Task: estimate the rev-vdW-DF2//r²SCAN+rVV10 result for Zr(NEtMe)4 adsorbed on α-quartz SiO2(0001) with 9.7 geminal silanols per nm² (coverage 0.70 per nm², reacted: ZrC12H33N4 (with H from the surface, on O), 1 C-H bond opened and 1 N-H bond formed) (remark: the same calculation in r2SCAN+rVV10 missed its lab check; other products may be lower).
Answer: reactive adsorption energy from the gas (negative if exothermic) -1.80 eV

Task: estimate the r²SCAN+rVV10 result for WF6 on the bare CoSi2(111) surface, terminated by a complete Si-Co-Si trilayer (coverage 0.91 per nm², reacted: split into WF5 (on Co and Si) and F (on Si), 1 W-F bond opened) (remark: not checked against measurements; other products may be lower).
Answer: reactive adsorption energy from the gas (negative if exothermic) -1.99 eV

Task: estimate the ωB97M-V//r²SCAN+rVV10 result for SiH3 adsorbed on the clean α-Al2O3(0001) surface (coverage 0.73 per nm², reacted: split into SiH2 (on O) and H (on Al), 1 Si-H bond opened) (remark: not checked against measurements; other products may be lower).
Answer: reactive adsorption energy from the gas (negative if exothermic) -1.52 eV

Task: estimate the r²SCAN+rVV10 result for hexafluorobutadiene adsorbed on Ir(111), with a quarter layer of O in fcc hollows (2×2) (coverage 0.98 per nm², reacted: split into F (on Ir) and C4F5 (on Ir and O), 1 C-F bond opened) (remark: not checked against measurements; other products may be lower).
Answer: reactive adsorption energy from the gas (negative if exothermic) -3.57 eV